r2SCAN run on BaMgSn2Se6 (space group P1) finished: formation enthalpy = -1.01 eV per atom
r2SCAN+rVV10 run on Pt3InAs5 (space group Pca21) finished: formation enthalpy = -0.55 eV per atom
r2SCAN run on Mn3Si (space group I4/mmm, tetragonal) finished: formation enthalpy = -0.28 eV per atom [experiment: Mn3Si (Fm-3m): formation enthalpy = -103 kJ/mol (298 K)]
r2SCAN run on ZrIn2SrN4 (space group I-42m, tetragonal) finished: formation enthalpy = -0.69 eV per atom
r2SCAN+U run on ZrVO3 (space group Pnma) finished: formation enthalpy = -3.07 eV per atom
r2SCAN+rVV10 run on Cr2Sn2S5 (space group P-3m1) finished: formation enthalpy = -0.63 eV per atom
r2SCAN+D4 run on La2PtBiSb (space group P-6m2) finished: formation enthalpy = -1.27 eV per atom
r2SCAN+U run on ZrFe2Ag2O5 (space group P1, triclinic) finished: formation enthalpy = -1.90 eV per atom
r2SCAN run on Li3B4H15 (space group Cmmm, orthorhombic) finished: formation enthalpy = -0.30 eV per atom
r2SCAN run on FeMnAs2 (space group Pmn21, orthorhombic) finished: formation enthalpy = -0.23 eV per atom
r2SCAN run on CoLu (space group P63/mmc, hexagonal) finished: formation enthalpy = -0.12 eV per atom
r2SCAN+rVV10 run on PtBiNdO6 (space group P-31c, trigonal), non-spin-polarized finished: formation enthalpy = -1.70 eV per atom
r2SCAN run on GaPtSi2 (space group Cmcm, orthorhombic) finished: formation enthalpy = -0.24 eV per atom
r2SCAN+rVV10 run on Co3In3P4 (space group Im-3m) finished: formation enthalpy = -0.16 eV per atom
r2SCAN run on Zr4Y2O11 (space group Cc, monoclinic) finished: formation enthalpy = -3.81 eV per atom
r2SCAN+rVV10 run on TiBi2Te5 (space group P-3, trigonal), non-spin-polarized finished: formation enthalpy = -0.45 eV per atom
r2SCAN run on BiGdO3 (space group P63/mmc, hexagonal) finished: formation enthalpy = -2.35 eV per atom
r2SCAN run on Mg3Au2Al5 (space group Cm) finished: formation enthalpy = -0.24 eV per atom
r2SCAN+rVV10 run on Sc2PbSe4 (space group Pnma, orthorhombic) finished: formation enthalpy = -1.60 eV per atom
r2SCAN+rVV10 run on Ni(NH2SO3)2·4H2O (space group P-1, triclinic) finished: formation enthalpy = -1.03 eV per atom
r2SCAN run on CoMnGe2 (space group P21/m, monoclinic) finished: formation enthalpy = -0.05 eV per atom
r2SCAN+rVV10 run on Ag2TaNbTe5 (space group P-1) finished: formation enthalpy = -0.32 eV per atom
r2SCAN run on Mn2SmGe2 (space group P21/m, monoclinic) finished: formation enthalpy = -0.49 eV per atom
r2SCAN+U run on Ni5O12As2 (space group C2, monoclinic) finished: formation enthalpy = -1.14 eV per atom